Compound, Symmetry, Functional, Result
Cs2SnAs2Se9, P21, r2SCAN+rVV10 shifted to the HSE06 gap, "calculated onset–gap separation (E_onset − E_gap) 0.32 eV; photon energy hν at the 10 per micron onset of direct absorption 2.60 eV; α at 589 nm (direct transitions only) 4.7 per μm; ideal solar cell efficiency η (thickness L = 0.5 μm, direct absorption) 22.4 %"
Ga1 Mn4 Nb1, "F-43m, cubic", DFT-r2SCAN, "volume dependence of the magnetic moment, ∂ln m/∂ln V 2.24; incompressibility K 114 GPa"